When a sheet of monoclinic SnTeS₄ (P2/m, #10) (4L) is calculated with optPBE-vdW, the CBM depth below vacuum is 5.3 eV. When a sheet of trigonal Mg₂SeI₂ (P3̄m1, #164) (2L) is calculated with HSE06+BSE, the binding energy of the lowest zero-momentum exciton is 0.439 eV and the lowest dipole-allowed exciton energy is 3.410 eV. When the (100) surface of LaRhNP (P4/nmm) (5.8 Å film) is calculated with r²SCAN, the average nearest-neighbor distance ⟨d_NN⟩ is 2.014 angstrom, the geometric slab thickness excluding atomic radii is 4.116 angstrom and the minimum atomic pair distance r_min is 1.675 angstrom. We ran BEEF-vdW on tetragonal WRu₅Si₄ (P4/mmm, #123) (remark: doubtful) and found that its average DOS within approximately ±0.4 eV of the Fermi level is 0.302 states/eV per atom. We ran HSE06 on the (001) face of monoclinic Y₃Te₂S₂ (C2/m, #12) (21.5 Å thick film) and found that its work function is 4.0 eV. When the (010) face of monoclinic RbO₂ (C2/c, #15) (6.8 Å thick film) is calculated with HSE06, the work function is 4.3 eV. When the (100) face of tetragonal LaNi₂SnP (P4/nmm, #129) (4.3 Å thick film) is calculated with HSEsol (remark: doubtful: it includes the strain energy of another functional's geometry), the γ_surf is 1.2 J m-2. We ran PBEsol on La4As2TeS (Imma) (remark: without LO-TO splitting) and found that its highest phonon wavenumber at q = 0 (without LO–TO splitting) is 200 1/cm. We ran LDA on the (100) face of tetragonal LaBi₃ (I4/mmm, #139) (4.7 Å thick film) (remark: doubtful: it includes the strain energy of another functional's geometry) and found that its γ_surf is 0.7 J m-2. We ran HSE06 on the (110) face of tetragonal Pd₃AuZn₄ (P4/mmm, #123) (4.1 Å thick film) (remark: doubtful) and found that its work function is 4.5 eV. When rhombohedral InCrO₃ (R3̄, #148) is calculated with r²SCAN, the formation energy is -2.1 eV per atom. When substitutional lead on the indium site (site 6 of 7) in monoclinic ordered In₀.₈₇₅Ga₀.₁₂₅As₀.₇₅Sb₀.₂₅ (Pm, #6) (1-in-14 replacement) is calculated with LDA (remark: doubtful: it includes the strain energy of another functional's geometry), the substitution energy is 1.0 eV. We ran r²SCAN on the (100) face of tetragonal W₄Cr₅ (I4/mmm, #139) (8.9 Å thick film) and found that its average DOS within approximately ±0.2 eV of the Fermi level is 0.842 states/eV per atom. When a neutral Hf vacancy (site 1 of 2) in Hf3ZrRu4 (Pmmm) (32-atom cell, from the pure elements) is calculated with r²SCAN, the formation enthalpy is 4.3 eV. We ran BLYP on substitutional germanium on the niobium site in rhombohedral LiNbO₃ (R3c, #161) (1-in-8 replacement) and found that its total magnetic moment per cell is 0.999 μB and its largest single-site spin moment (m_max) is 0.206 μB. When the (101) face of tetragonal Ca₄PtAu (P4/mmm, #123) (16.2 Å thick film) is calculated with LDA, the average DOS within approximately ±0.2 eV of the Fermi level is 0.412 states/eV per atom. When the (10-10) surface of Ir7Rh2 (P-31m) (8.1 Å film) is calculated with PBEsol, the work function is 5.0 eV. When a neutral chromium monovacancy in cubic CrNi₇ (Fm3̄m, #225) (Ni-rich limit, 32-atom supercell) is calculated with BEEF-vdW (remark: doubtful: it includes the strain energy of another functional's geometry), the formation enthalpy is 0.9 eV. We ran PBEsol+DMFT on a neutral sulfur monovacancy (site 6 of 8) in trigonal ordered VW₀.₅Mo₀.₅S₄ (P3m1, #156) (36-atom supercell) and found that its maximum PM-phase persistent d-shell moment is 0.485 μB and its largest equal-time local magnetic moment of any d shell is 1.809 μB. We ran HSE06 on the (11-20) surface of CaMg5As4 (P-3m1) (8.6 Å film) and found that its ionization potential is 4.7 eV. When the (112̄0) face of rhombohedral Li₄CaSb₂ (R3̄m, #166) (9.3 Å thick film) is calculated with HSE06, the CBM depth below vacuum is 2.7 eV. When tetragonal CrIr₄Rh₂Pd (P4̄m2, #115) is calculated with r²SCAN, the average DOS within approximately ±0.4 eV of the Fermi level is 0.943 states/eV per atom, the spin polarisation near the Fermi level is 17.16 % and the largest single-site spin moment (m_max) is 2.432 μB. We ran r2SCAN+SOC on Zn substituting for Si (next to 5 Ir and 4 Ta) in TaIrSi (P21/m) (1 in 12) (remark: doubtful: it includes the strain energy of another functional's geometry) and found that its substitution energy is 1.8 eV. When cubic YAg₂Al (Fm3̄m, #225) is calculated with HSE06, the computed E_gap is 0.0 eV.